{"compound": "ZnInGaSnP4", "space_group": "I-4", "method": "HSE06+D3", "energy of formation [eV per atom]": -0.31}
{"compound": "Ti4AlBe3N7", "space_group": "P3m1, no. 156", "method": "r2SCAN meta-GGA", "energy of formation [eV per atom]": -1.60}
{"compound": "TlHf2C MAX phase", "method": "r2SCAN meta-GGA", "energy of formation [eV per atom]": -0.73}
{"compound": "Ni3B2O6", "space_group": "P6/m, no. 175", "system": "spin-restricted", "method": "r²SCAN+U", "energy of formation [eV per atom]": -1.50}